{"compound": "RuNbTi3", "space_group": "No. 160", "method": "WC", "remark": "doubtful: it includes the strain energy of another functional's geometry", "energy relative to the composition-weighted average of Ti4Ru and Nb4Ru in their R-3m forms [meV per atom]": -3.093}
{"compound": "RuNb2Ti2", "space_group": "No. 166", "method": "rev-vdW-DF2", "remark": "doubtful: the cell and its end members may not have kept one structure", "energy relative to the composition-weighted average of Ti4Ru and Nb4Ru in their R-3m forms [meV per atom]": 44.88}